Crystal	Space group	Case	Functional	Result
(1 0 0) CeMnSn surface	C2/m	-	r2SCAN	adsorption energy of whole H2 in r2SCAN -0.12 eV
B4PF9	Pnma	-	HSE06	calculated least direct gap 7.27 eV
LaNb2Ge2	I4/mmm	-	r2SCAN	volume 20.9 Å³/atom
BaSbSe2F	P-1	-	HSE06	calculated least direct gap 2.11 eV; calculated band gap with spin-orbit coupling 1.79 eV
CaFeO(AsO4)	P212121	-	r2SCAN+U	formation energy -2.11 eV/atom
(1 0 -1) Ba2SiTe4 surface	P21/m	-	HSE06, as a correction to r2SCAN+rVV10	ionisation energy by HSE06 4.17 eV; electron affinity by HSE06 at the most stable face 2.51 eV
CaPt2AlSi	P4/nmm	neutral Al vacancy	r2SCAN	change of the net moment by a vacancy 0.00 μB
Ca2BN	Cmcm	-	HSE06	calculated band gap 0.00 eV